First-principles data

Calculations on SrGa<sub>3</sub>Al<sub>4</sub> (P4/mmm, #123) with DFT (r2SCAN) yield a nearest-neighbour Ga–Ga distance of 2.53 angstrom, a shortest Ga–Al distance of 2.62 angstrom and a shortest Sr–Ga distance of 3.42 angstrom.

With DFT (r2SCAN), we obtain for Mg<sub>2</sub>RuIn (Imm2, #44) a shortest Mg–Ru distance of 2.74 angstrom and a shortest Ru–In distance of 2.78 angstrom.

Calculations on MnTiNbSe<sub>4</sub> (P1, #1) with DFT (r2SCAN) yield a shortest Ti–Se distance of 2.52 angstrom, a shortest Nb–Se distance of 2.54 angstrom and a shortest Mn–Se distance of 2.60 angstrom.

Calculations on Ca2MgGa4Al3 (P-4m2) with DFT (r2SCAN) yield a shortest Ga–Al distance of 2.48 angstrom, a shortest Mg–Ga distance of 2.67 angstrom and a shortest Ca–Al distance of 3.28 angstrom.